Computed values

| compound | space group | functional | result |
|---|---|---|---|
| intermetallic Sc₂CoIn₈ | P4/mmm | DFT (r2SCAN) | crystallographic density D_x 7.48 g/cc; E_hull (compound itself excluded from the hull) 0 meV/atom; cohesion energy 3.20 eV atom⁻¹; DOS at the Fermi level 0.39 per eV per atom |
| Cd2(SH)SBr | P21/m | r²SCAN+rVV10 | crystallographic density D_x 4.21 g/cc; E_hull (compound itself excluded from the hull) 32 meV/atom; cohesion energy 2.76 eV atom⁻¹ |
| Cu₃MgGaSnO₆ | C2 | DFT (r2SCAN) | crystallographic density D_x 5.87 g/cc; E_hull (compound itself excluded from the hull) 13 meV/atom; cohesion energy 4.62 eV atom⁻¹ |
| CsSn₂Ge₃ (cesium tin germanide) | C2/m | DFT (r2SCAN) | crystallographic density D_x 5.74 g/cc; E_hull (compound itself excluded from the hull) 108 meV/atom; cohesion energy 3.19 eV atom⁻¹; DOS at the Fermi level 0.24 per eV per atom |
| SmIrIn | P-62m | DFT (r2SCAN) | crystallographic density D_x 11.56 g/cc; E_hull (compound itself excluded from the hull) -8 meV/atom; DOS at the Fermi level 0.70 per eV per atom |
| Nb₂W₂O₁₁ (niobium tungsten oxide) | C2/m | r²SCAN+rVV10 | crystallographic density D_x 6.23 g/cc; E_hull (compound itself excluded from the hull) 63 meV/atom; cohesion energy 6.66 eV atom⁻¹ |
| Ti5Re3OsPd | P4/mmm | DFT (r2SCAN) | crystallographic density D_x 12.13 g/cc; E_hull (compound itself excluded from the hull) 10 meV/atom; cohesion energy 6.41 eV atom⁻¹; DOS at the Fermi level 0.48 per eV per atom |
| Hf₅In₂B₈ (hafnium indium boride) | P3̄m1 | DFT (r2SCAN) | crystallographic density D_x 10.79 g/cc; E_hull (compound itself excluded from the hull) 44 meV/atom; cohesion energy 6.61 eV atom⁻¹; DOS at the Fermi level 0.33 per eV per atom |
| TaW₃Mo₁₆N₁₀ (tantalum tungsten molybdenum nitride) | Imm2 | DFT (r2SCAN) | crystallographic density D_x 11.06 g/cc; E_hull (compound itself excluded from the hull) 89 meV/atom; cohesion energy 5.99 eV atom⁻¹; DOS at the Fermi level 0.57 per eV per atom |
| Si2O3Cl2 | I213 | r²SCAN+rVV10 | crystallographic density D_x 1.89 g/cc; E_hull (compound itself excluded from the hull) 32 meV/atom; cohesion energy 5.44 eV atom⁻¹ |
| RbLi₂Sc₃O₆ (rubidium lithium scandium oxide) | P3̄m1 | r²SCAN+rVV10 | crystallographic density D_x 3.99 g/cc; E_hull (compound itself excluded from the hull) 43 meV/atom; cohesion energy 5.97 eV atom⁻¹ |
| Ge₃Mo₄N₃ | P6₃/mcm | DFT (r2SCAN) | crystallographic density D_x 8.04 g/cc; cohesion energy 4.97 eV atom⁻¹; DOS at the Fermi level 0.482 per eV per atom |
| Ta₁₆CuS₄ (tantalum copper sulfide) | P4̄2m | DFT (r2SCAN) | crystallographic density D_x 14.02 g/cc; cohesion energy 7.10 eV atom⁻¹; DOS at the Fermi level 0.662 per eV per atom |
| TaVHgC (tantalum vanadium mercury carbide) | P3̄m1 | DFT (r2SCAN) | crystallographic density D_x 12.68 g/cc; E_hull (compound itself excluded from the hull) 73 meV/atom; cohesion energy 5.58 eV atom⁻¹; DOS at the Fermi level 0.43 per eV per atom |
| La₈Ti₇TcSb₈O₄₈ | P312 | r²SCANh | crystallographic density D_x 5.58 g/cc; E_hull (compound itself excluded from the hull) 5 meV/atom |
| Zn₂NiO₄ (zinc nickel oxide) | P4₁22 | DFT (r2SCAN) | crystallographic density D_x 5.99 g/cc; E_hull (compound itself excluded from the hull) -3 meV/atom; cohesion energy 4.03 eV atom⁻¹ |